Computed values

When V_OH defect (one H inside an O vacancy) in a-Al-Sn-Zn-O with Al:Sn:Zn = 1:2:4 (charge +1, with H bonded to Sn at 1.78 Å, and 2.61 Å from the nearest O) is calculated with r²SCAN (remark: a learned potential made the glass; this method's wavenumbers just missed their lab check), the maximum harmonic vibrational wavenumber of H is 1651 1/cm and the Bader charge of the hydrogen atom is -0.44 e.

When H interstitial in amorphous SnO$_2$ (charge -1, with H bonded to Sn at 1.75 Å, and 2.31 Å from the nearest O) is calculated with r²SCAN (remark: a learned potential made the glass; this method's wavenumbers just missed their lab check), the maximum harmonic vibrational wavenumber of H is 1675 1/cm and the Bader charge of the hydrogen atom is -0.34 e.

When interstitial H in amorphous In-W-Zn oxide (In:W:Zn = 3:1:2) (charge -1, with H bonded to In at 1.96 Å, W at 2.03 Å, and 2.40 Å from the nearest O) is calculated with r²SCAN (remark: a learned potential made the glass; this method's wavenumbers just missed their lab check), the maximum harmonic vibrational wavenumber of H is 1228 1/cm and the Bader charge of the hydrogen atom is -0.52 e.

We ran r²SCAN on an O vacancy holding one H in amorphous In-Sn oxide (In:Sn = 5:1) (charge +1, with H bonded to Sn at 1.79 Å, In at 1.82 Å, and 2.42 Å from the nearest O) (remark: a learned potential made the glass; this method's wavenumbers just missed their lab check) and found that its maximum harmonic vibrational wavenumber of H is 1979 1/cm and its Bader charge of the hydrogen atom is -0.44 e.

We ran r²SCAN on interstitial H in amorphous In-Sn-Zn oxide (In:Sn:Zn = 1:1:1) (charge -1, with H bonded to Sn at 1.70 Å, and 2.37 Å from the nearest O) (remark: a learned potential made the glass; this method's wavenumbers just missed their lab check) and found that its maximum harmonic vibrational wavenumber of H is 1928 1/cm and its Bader charge of the hydrogen atom is -0.34 e.